Calculated properties

1. bare (110) face of Al, recoil ejection of Al from the surface, kick along the outward normal to the Al atom, which has 7 Al-Al bonds to the surface and is outermost, 0.90 nm² cell at 0 K, one trajectory after a recoil of 4.102 eV: r2SCAN molecular dynamics instantaneous restoring force experienced by Al at time 9.73 fs 1.12 eV/Å, instantaneous restoring force experienced by Al at time 20.57 fs 1.14 eV/Å, instantaneous restoring force experienced by Al at time 30.44 fs 1.00 eV/Å, instantaneous restoring force experienced by Al at time 43.45 fs 0.96 eV/Å, instantaneous restoring force experienced by Al at time 58.16 fs 0.98 eV/Å, instantaneous restoring force experienced by Al at time 72.36 fs 0.90 eV/Å